Simulation summary

1. LaScBi2O6 in R3, tin dopant on a bismuth site (Sn_Bi) (site 2 of 2), on 1 of 6 sublattice sites: SCAN+rVV10 (remark: doubtful: it includes the strain energy of another functional's geometry) substitution energy E_sub -0.5 eV
2. LaRh2P2 in P4/nmm: DFT (r2SCAN) lattice constant a 4.199 Å, c-axis length 9.615 Å
3. Zr2Pt3Se10 in C2/m: rVV10 lowest zone-center optical phonon frequency (negative if imaginary) 22.71 cm-1
4. Ti5Sn3 in P63/mcm, scandium dopant on a titanium site (Sc_Ti) (15-fold site), on 1 of 20 sublattice sites: DFT (r2SCAN) substitution energy E_sub -0.7 eV
5. Ba2IrCu in R3m, neutral iridium vacancy (V_Ir), 28 atoms/cell: optB88-vdW density of electronic states g(E) within roughly 0.4 eV on either side of the Fermi level 0.630 states/eV per atom
6. In4GaAs3Sb2 in R3m, (11-20) slab, 8.7 Å thick film: DFT (PBEsol) ionization potential (IP) 4.8 eV
7. CsNaPo in P4/nmm: PET-MAD-S 1.6 (machine-learned potential) mean atomic volume 43 A^3/atom
8. Y3PtAg2 in P4/mmm: DFT (r2SCAN) density of electronic states g(E) within roughly 0.4 eV on either side of the Fermi level 0.641 states/eV per atom